| Formula | Space group | Functional | Remark | Result |
|---|---|---|---|---|
| KCaClBr2 | Cmcm | hybrid DFT (HSE06) | - | hole mass (harmonic mean over directions) 1.377 m_e; shear modulus (Hill average) 10.32 GPa; Young's modulus (Hill average) 26.37 GPa; Poisson's ratio (Hill average) 0.277; longitudinal speed of sound in a polycrystal 3.397 km/s; transverse speed of sound in a polycrystal 1.886 km/s |
| HgWO4 | I4_1/a | r2SCAN+rVV10 | - | hole mass (harmonic mean over directions) 2.113 m_e |
| CaSiF6 | Fm-3m | DFT (r2SCAN) | doubtful | hole mass (harmonic mean over directions) 4.828 m_e |
| ordered Hg0.25Zn0.75Se | P3m1 | PBEsol+U | - | hole mass (harmonic mean over directions) 0.202 m_e |
| KRbTiF4Cl2 | Cm | DFT (r2SCAN) | doubtful | hole mass (harmonic mean over directions) 5.140 m_e |
| SnZn3SSe3 | Pmm2 | GLLB-SC | - | hole mass (harmonic mean over directions) 0.863 m_e |
| LiCuGa2SeS3 | Cm | DFT (PBEsol) | doubtful | hole mass (harmonic mean over directions) 0.510 m_e |
| SnHgSe2 | R3m | TASK | - | hole mass (harmonic mean over directions) 2.028 m_e |